Simulation summary

At the r²SCAN+SOC level, monoclinic Al2Ga5P4Sb3 in Cm, monoclinic shows a calculated gap between filled and empty levels of 0.000 eV.

According to HISS, a neutral In vacancy (site 3 of 3) in In3Ga5Sb8 in P3m1 (48-atom cell) has a calculated gap between filled and empty levels of 0.000 eV.

According to DFT-HSE06, a neutral Si-site vacancy (site 3 of 8) in monoclinic SnSi2 in Pm, monoclinic (calculated in a cell of 24 atoms) has a calculated gap between filled and empty levels of 0.000 eV.

According to DFT-HSE06, monoclinic Hg5CdSTe5 in Cm, monoclinic has a calculated gap between filled and empty levels of 0.000 eV.

According to DFT-PBEsol, RbAgHgSe2 in C2/m has a calculated gap between filled and empty levels of 0.000 eV.

At the HSE06+D3(BJ) level, a neutral S-site vacancy (site 3 of 4) in monoclinic SnTi2ZrS8 in P2/m, monoclinic (calculated in a cell of 24 atoms) shows a calculated gap between filled and empty levels of 0.000 eV.

According to DFT-PBEsol, MgZnSn2As4 in I-4 has a calculated gap between filled and empty levels of 0.131 eV.

According to DFT (LDA), neutral antisite Ge on the As sublattice in tetragonal CdBeGe2As4 in I-4, tetragonal (calculated in a cell of 32 atoms) has a calculated gap between filled and empty levels of 0.000 eV.

According to SG4, P incorporated on the S sublattice in tetragonal Pb4SSe2Te in P4/mmm, tetragonal (site fraction 1/4) has a calculated gap between filled and empty levels of 0.000 eV.

At the DFT-r2SCAN level, C incorporated on the N sublattice (site 6 of 8) in rhombohedral AlGa2B5N8 in R3m, rhombohedral (with 12.5% carbon) shows a calculated gap between filled and empty levels of 0.000 eV.

According to evGW0@r²SCAN, As substituting for O (site 2 of 3) in ZnSO4 in Pnma (6.25% As) has a calculated gap between filled and empty levels of 3.301 eV.

According to HSEsol, a neutral Tl-on-Bi antisite in ScTl2BiSe4 in P2/m (32-atom cell) has a calculated gap between filled and empty levels of 0.197 eV.

At the GAM level, In incorporated on the Hg sublattice in tetragonal AlHg2AgTe4 in I-42m, tetragonal (with 10% indium) shows a calculated gap between filled and empty levels of 0.000 eV.

According to r²SCAN+D3(BJ), Br substituting for Te (site 4 of 4) in Ga8Te4SeS3 in Pm (1 in 8) has a calculated gap between filled and empty levels of 0.000 eV.

According to optB88-vdW, neutral antisite In on the Al sublattice (next to 4 P) in monoclinic Al2In5P4Sb3 in Cm, monoclinic (calculated in a cell of 42 atoms) has a calculated gap between filled and empty levels of 0.000 eV.

According to DD-r²SCANH, C substituting for N (site 3 of 4) in Y3Sc4N7 in Immm (1 in 14) (remark: doubtful: a missing or small moment may come from starting with too little spin, or none) has a calculated gap between filled and empty levels of 0.000 eV, a net spin moment of the cell of 0.234 μB and a largest spin moment on one atom of 0.072 μB.

According to DFT-PBEsol, Na incorporated on the Si sublattice in dinickel orthosilicate spinel (site fraction 1/8) has a calculated gap between filled and empty levels of 0.000 eV and a calculated widest gap near the Fermi level of 0.301 eV.

According to DFT-HSE06, Pb incorporated on the Ca sublattice in monoclinic AuCaSrN in P2_1/m, monoclinic (site fraction 1/8) (remark: doubtful: the moment doesn't fit the electron count, so bands are partly filled on this k-mesh) has a calculated gap between filled and empty levels of 0.000 eV, a net spin moment of the cell of 0.502 μB and a largest spin moment on one atom of 0.208 μB.

At the GW (G0W0@r²SCAN) level, Cu substituting for Al (6-fold site) in sillimanite (Al2SiO5) in Pnma (1 in 8) shows a calculated gap between filled and empty levels of 3.388 eV.

According to DFT-PBEsol, Zn incorporated on the Ga sublattice (site 1 of 2) in orthorhombic AlGa3N2P2 in Amm2, orthorhombic (site fraction 1/18) has a calculated gap between filled and empty levels of 0.000 eV.

At the BEEF-vdW level, a neutral Si-site vacancy (site 6 of 6) in monoclinic SnSi6 in C2/m, monoclinic (calculated in a cell of 42 atoms) shows a calculated gap between filled and empty levels of 0.000 eV.

At the DFT (LDA) level, Br incorporated on the W sublattice in hexagonal tungsten silicide (site fraction 1/9) shows a calculated gap between filled and empty levels of 0.000 eV.

At the DFT-HSE06 level, a neutral As vacancy in KAs4O6Br in P6/mmm (36-atom cell) (remark: doubtful: the run may have ended in a false, metastable or unconverged electronic or spin state) shows a calculated gap between filled and empty levels of 0.898 eV and a net spin moment of the cell of 3 μB.

According to GAM, Ag substituting for Si in B20 CoSi in P213 (1 in 16) (remark: doubtful: the moment doesn't fit the electron count, so bands are partly filled on this k-mesh) has a calculated gap between filled and empty levels of 0.000 eV.